[MACE-MPA-0 (machine-learned potential)] CdAg3 (100) surface (No. 58), d_slab = 7.5 Å: γ_surf = 0.67 J/m^2
[RPBE] CoTi (Pm-3m), (110) surface, 12.5 Å film (remark: doubtful: it includes the strain energy of another functional's geometry): γ_surf = 1.72 J/m^2
[r2SCAN] ordered Sc0.5In0.5N (11-20) surface (No. 166), d_slab = 14.8 Å: γ_surf = 2.29 J/m^2
[PBE] NbTi3N4 (100) surface (No. 139), d_slab = 6.4 Å: γ_surf = 1.23 J/m^2
[PBEsol] marcasite RuP2 (110) surface, d_slab = 7.7 Å: γ_surf = 2.01 J/m^2
[vdW-DF-cx] rutile CrO2 (P42/mnm), (100) surface, 6.7 Å film (remark: doubtful: it includes the strain energy of another functional's geometry): γ_surf = 1.49 J/m^2
[RPBE] TeO3 (Pnma), (100) surface, 5.3 Å film (remark: doubtful: it includes the strain energy of another functional's geometry): γ_surf = 0.86 J/m^2
[LDA] argutite (GeO2), (101)-oriented surface, d_slab = 9.7 Å (remark: doubtful: it includes the strain energy of another functional's geometry): γ_surf = 1.90 J/m^2